compound; space group; case; method; remark; result
β-Si₃N₄(0001) covered with NH₂ (6.0 nm⁻²) and NH (6.0 nm⁻²); -; "band of the Si-N stretch of NH2 bonded to Si (mixed with the motion of the slab's own bonds; one mode per cell) at the reacting site before the step N-H* + SiHCl3 → N-SiHCl2* + HCl, simulation cell of 1.5 nm²"; rev-vdW-DF2; not checked against measurements; infrared intensity per cell for polarization perpendicular to the surface 17 km/mol
HfO₂/SiO₂ on strained Si₀.₇₅Ge₀.₂₅(001) lattice-matched in plane to Si; -; "O atom (bonded to 2 Si at 1.63 to 1.65 Å with an angle of 137°; 2.5 Å from the defect's centre; at the Si0.75Ge0.25/SiO2 interface at the channel's lower face) at interstitial H (charge -1; 1.3 Å into the amorphous SiO2 from the Si0.75Ge0.25/SiO2 interface at the channel's lower face) in a stack"; HSE06 ΔSCF; "atoms' shifts narrowly missed their lab check; one small model of the interface; the alloy is an ordered stand-in"; ΔEB(O 1s) relative to the average inside the defect-free amorphous SiO₂ on the upper channel surface -1.64 eV
bare TiN(100) facet; -; reaction RuO4 → RuO3* + O* (dissociative adsorption), surface supercell of 1.16 nm²; r2SCAN+rVV10; "this method missed its lab check on barriers; a higher saddle may lie on the way; other bonds change too; the saddle covers only a later part of the step; the saddle covers only part of the step"; energy barrier of the reverse step 0.82 eV
the gas-phase dissociation BMe2(tBu) → BMe2 + tBu; -; -; B2GP-PLYP-D3(BJ)//ωB97X-D3(BJ); not checked against measurements; bond dissociation energy at 0 K 3.89 eV
P63mc GaN containing 2.7×10²¹ cm⁻³ of P_N substitutional defects (6.25% of N sites); -; non-SOC calculation, ordered array of neutral impurities, host at its undoped r2SCAN lattice constants; TASK on r2SCAN geometries; "not checked against measurements; the valence band edge is ill-defined"; "calculated mean energy of the in-gap impurity band above the valence band maximum 0.33 eV; calculated onset of the in-gap impurity band (VBM set to zero) -0.27 eV; calculated energy above the VBM of the top of the impurity band in the bandgap 0.84 eV; electron filling of the in-gap dopant band 100 %; P site-projected character of the impurity band (IB) within the bandgap 28 %; total projected weight of the in-gap impurity states on P's neighbors 24 %"
Si–N bond cleavage by aqueous OH⁻ in the silicon nitride cluster model SiF₃-NHSiH₃; -; +1 explicit H2O, [etchant] = 1 M, associative route; LC-ωPBE-D3(BJ)/SMD//B3LYP-D4; "this method missed its lab check; with so few waters the separated reactants lie too high, so the etchant seems too reactive"; "reactant-complex free energy at 25 °C, referenced to the free reactants -22.1 kJ/mol; ΔG_TS1 vs. isolated reactants (Si–O bond making plus 2 H transfers, T = 25 °C) 21.6 kJ/mol; G_rel of the intermediate (adduct, 25 °C, separated reactants as reference) -104.2 kJ/mol; ΔG‡ of TS2 (Si–N scission with 2 H transfers, 25 °C) measured from the separated reactants -33.5 kJ/mol; G(product complex) − G(separated reactants) at 25 °C -117.7 kJ/mol"
bare GaP(110); -; "etch step *GaBr2 + Br2(g) → *GaBr2-Br + Br (on 1 P), where Br is shared with Ga (Br2 splitting its Br-Br bond; once the site has reacted with 2 Br2), 1.25 nm² cell"; r2SCAN+rVV10; "the molecule first splits at other atoms; the saddle covers only a later part of the step"; change Δp in the outward component of the cell's electric dipole moment from the starting surface to the activated complex 0.02 e Å
cleavage of SiH₃N(CH₃)₂* into SiH₂N(CH₃)₂* + H* on a tetragonal MoSi₂(112) slab terminated by Si and pre-covered by 2.4 (CH₃)₃CN per nm²; -; A = 1.65 nm²; harmonic transition-state theory on optB88-vdW//rev-vdW-DF2; "the same calculation in rev-vdW-DF2 missed its lab check on clean surfaces' barriers; may be too fast, as any rise to the separated fragments isn't counted"; "log10 k_fwd (s⁻¹) at 200 °C -1.9; log10 k_fwd (s⁻¹) at 300 °C 0.3; log10 k_fwd (s⁻¹) at 400 °C 1.8; log10(sr) at 300 °C, with sr the reactive sticking coefficient without blocking by the layer -11.6"
dissociation of adsorbed CHC into adsorbed C2 and H on O-precovered Ru(10-15) (8.9 O atoms per nm²); -; A = 1.35 nm²; r2SCAN+rVV10//rev-vdW-DF2; "the same calculation in rev-vdW-DF2 missed its lab check on clean surfaces' barriers; the layer rearranges into a higher form than its reference, and a lower one may exist; the search may have missed a lower arrangement of the layer"; "forward barrier Ea,fwd, referenced to the adsorbed reactant 0.85 eV; activation energy of the reverse reaction from the separately adsorbed products 0.21 eV; change in apparent activation energy relative to the clean surface, both measured from the gas phase 1.52 eV"
GaN; -; beryllium-fluorine pair (Be_Ga–F_N), charge -1, C1 but nearly Cs symmetry, local vibrational mode: the 3rd highest of 4, in a phonon gap; HSE06 at r2SCAN's lattice; its lab check passed, but had no case like this; vibrational frequency in the harmonic approximation 466 cm^-1
a shorted capacitor of polar (Pca21) HfO2 (001) between Mo(110) electrodes; -; 8 cation planes thick, bcc Mo strained to fit the film, abrupt single-domain model, polarization counted from cubic fluorite, polarized from bottom to top, with one O moved from the film's outermost layer into the electrode at the top interface, one per 79 Å², neutral cell; RPBE on r2SCAN+rVV10 geometries; the same calculation in r2SCAN+rVV10 missed its lab check; total-energy change for uptake of that oxygen atom by the electrode 2.91 eV
antiparallel ZnBr₂/SnS₂ heterobilayer (CdI₂-type ZnBr₂ on top) in AbC AcB stacking; -; registry given bottom first, anions in caps, strained to a shared lattice constant a; optB86b-vdW; not checked against measurements; "electrostatic potential of the top vacuum region relative to the bottom one 136.4 mV; interlayer shear phonon frequency with the layers treated as rigid 16.3 cm^-1; rigid-layer breathing mode frequency 30.5 cm^-1"
the reaction cyclo[CH2CH2CHCHCH2CHCHCH]* + O* → cyclo[CCHCH2CH2CHCHCH2CH]* + OH* on Pt(111); -; -; RPBE//rev-vdW-DF2; not checked against measurements; ΔE_rxn (species adsorbed separately) 0.05 eV
intermediate state in Al-Sb bond cleavage by HF(aq) in AlSb modeled as the cluster AlCl₂(H₂O)-SbH₂; -; "3 further explicit waters, etchant at 1 mol/L, a path on which the metal first binds the new group; at this point: with the bond whole and a new group other than water on the metal"; ωB97M-V/SMD//B3LYP-D4; -; "WBI of the Al–Sb bond to the leaving group 0.89; central Al atomic charge (IAO) 0.95 e; IAO charge on the leaving Sb -0.03 e; WBI of the newly formed Al–F bond 0.48"
reaction Al(CH₃)₃* → Al(CH₃)₂* + CH₃* on Al-terminated RuAl(100) whose surface already holds 11.2 CO per nm²; -; A = 1.07 nm²; rev-vdW-DF2; "this method missed its lab check on clean surfaces' barriers; it may split as it lands; the surface itself rearranges; the layer rearranges into a higher form than its reference, and a lower one may exist; the path may rise further; only an estimate, as no saddle converged"; forward barrier Ea,fwd, referenced to the adsorbed reactant 4.17 eV
WCl₅ on an aminated monoclinic HfO₂(001) slab with 3.8 bridging NH₂ and 3.8 bridging OH per nm²; -; molecularly adsorbed at 0.95 per nm²; r2SCAN+rVV10; "partly dissociated, with a bond stretched by over 18%; the surface is metastable, as it has a lower form"; "net atoms-in-molecules (Bader) charge on the adsorbate -0.34 e; adsorbate-induced shift of the vacuum level 1.54 eV; unsigned net spin moment of the adsorbate by Hirshfeld population analysis 0.92 μ_B"
CH₃CH(CH₃)OH* → CH₃C(CH₃)OH* + H* step on the (111) facet of Rh precovered with 1.3 hfac per nm²; -; 1.57 nm² cell, hfac: hexafluoroacetylacetonate; harmonic transition-state theory on r2SCAN+rVV10//rev-vdW-DF2; "the same calculation in rev-vdW-DF2 missed its lab check on clean surfaces' barriers; the slab's lower magnetic state isn't used; may be too fast, as any rise to the separated fragments isn't counted"; "log10 k_fwd (s⁻¹) at 200 °C 4.0; log10 k_fwd (s⁻¹) at 300 °C 5.6; log10 k_fwd (s⁻¹) at 400 °C 6.8"
fluorinated bixbyite In₂O₃(111) with 3.4 F/nm²; -; reaction In* + 3 F* + 3 CH3COOH(g) → In vacancy + In(CH3COO)3(g) + 3 HF(g) at a top In atom (originally bonded to 3 O and 3 F), cell area 1.78 nm²; r2SCAN+rVV10; this method missed its lab check on which materials etch; overall ΔE per removed atom 5.06 eV
complexation equilibrium [Cd(C₂H₄NO₂)(H₂O)₄]⁺ + C₂H₄NO₂⁻ ⇄ [Cd(C₂H₄NO₂)₂(H₂O)₂] + 2 H₂O in water; -; ligand, in any protonation state: glycinate; PBE0-D3(BJ)/SMD//B3LYP-D4 with 12 explicit outer waters; "the same calculation in ωB97M-V/SMD missed its lab check; the method's mean absolute error on like measurements is 3.3 log units"; log10 of the association constant at 25 °C 2.4
amorphous oxide with a metal composition of In:Ga:Zn = 2:1:3; -; Zn atom (bonded to 4 O at 1.95 to 2.07 Å), quenched, defect-free, sample ID 3; LAK on r2SCAN geometries; "such values missed their lab check; a learned potential made the glass"; C_Q(⁶⁷Zn) 25.0 MHz
ZnInGaO₄; No. 160; cerium substitutional on gallium, modeled as ordered, 1 x 10^20 defects per cm^3 of charge +1, ignoring phonon scattering by free carriers, mean over all directions; HSE06 (partly with r2SCAN force constants) + T-matrix and Boltzmann transport; "the same calculation in r2SCAN missed its lab check on dopants that give free carriers; the defect's scattering is probably a little low; the real, disordered material conducts heat much less well"; lattice thermal conductivity at 300 K with defect scattering from force-constant changes only 21.6 W/m·K
gas-phase dissociative ionization e⁻ + La(NH2)(OEt)2 → La(OEt)2 + NH2⁺ + 2 e⁻; -; -; ωB97M-V//ωB97X-D3(BJ); not checked against measurements; thermodynamic threshold energy at 0 K 15.05 eV
surface-fluorinated monoclinic HfO₂(-111) (F coverage: 18.3 atoms/nm²); -; "reaction Hf(acac)2* + F* + Sn(acac)2(g) → Hf(acac)3* + SnF(acac)(g) at a top Hf atom (originally bonded to 6 F; already out on the surface, 6.3 Å from its lattice site), surface: rebuilt, cell area: 1.31 nm²"; RPBE//r2SCAN+rVV10; "not checked against measurements; crowded by its periodic images; the surface has many rebuilt forms, and lower ones may exist; the surface is metastable, as it has a lower form"; reaction energy of ligand uptake 0.42 eV
clean (110) surface of tantalum; -; "surface Ta atom (bonded to H and 10 Ta, and to Ru of the adsorbate; 0.1 Å above the adsorbate-free surface's top heavy atom) beside reacted Ru(EtCp)2 (split into C14H17Ru (on Ta) and H (on Ta)), adsorption density 0.81 nm⁻²"; r2SCAN on r2SCAN+rVV10 geometries; other products may be lower; "Bader effective charge of tantalum in the ground state 0.40 e; Bader charge on core-ionised Ta, counting the hole's positive charge -0.32 e"